Calculated properties

CdAu2O4 (I41/a, No. 88)
functional: r2SCAN
shear modulus: 50 GPa
Young's modulus: 132 GPa